Computed values

monoclinic ZrO2 (P21/c), Ag on Zr's site by r²SCAN, against HSE06's band edges => donor CTL below the CB minimum 4.23 eV, acceptor ionisation energy (EA − EV) 1.10 eV, deepest defect transition level, from the nearer of the VBM and CBM 2.27 eV
Pb4Zr3TiO12 (I4mm), interstitial Tl by a hydrogen-like model (on r²SCAN's band mass) (remark: a hydrogen-like estimate) => donor CTL below the CB minimum 0.00 eV